First-principles data

| Compound | Symmetry | Case | Method | Remark | Substitutional energy [eV] |
|---|---|---|---|---|---|
| TaMo3S6Se2 | No. 6 | Br(S) (site 2 of 6), 1 in 12 | r2SCAN+D3(BJ) | - | 0.0 |
| TaSn3Se8 | - | In substituting for Sn (site 1 of 2) in a sheet, 1 in 6 | DFT-r2SCAN | - | -0.5 |
| In2Ga2Se3Te | No. 156 | Si(Ga) (next to 1 In and 3 Se), 1 in 8 | vdW-DF-cx | doubtful: it includes the strain energy of another functional's geometry | 1.6 |
| HfSiO | P4/nmm | N substituting for O, 1 in 8 | DFT-PBEsol | - | 1.5 |
| Ti2N2ClBr | No. 25 | Te(Br), 1 in 4 | DFT (LDA) | doubtful: it includes the strain energy of another functional's geometry | 2.7 |
| TiMo2ReS8 | No. 25 | N(S) (next to 2 Mo and 1 Ti), 1 in 16 | optB88-vdW | doubtful: it includes the strain energy of another functional's geometry | 1.4 |
| TiSnS4 | No. 10 | Nb(Sn), 1 in 4 | DFT-PBE | doubtful: it includes the strain energy of another functional's geometry | -2.5 |
| InGa2N3 | No. 186 | Sn(Ga) (site 2 of 2), 1 in 12 | DFT-PBEsol | - | 1.9 |
| CsAgF3 | No. 140 | Rb(Cs), 1 in 6 | DFT-r2SCAN | - | 0.1 |
| copper thiochromite (CuCr2S4) | No. 141 | Pt(Cr), 1 in 8 | MACE-MPA-0 (machine-learned potential) | - | 1.2 |
| Si2GeN4 | No. 11 | C(N) (site 2 of 4), 1 in 16 | PBE+D3 | doubtful: it includes the strain energy of another functional's geometry | 3.1 |
| Ge3Si | No. 156 | Al(Si) (site 1 of 2), 1 in 8 | DFT-PBE | - | 0.2 |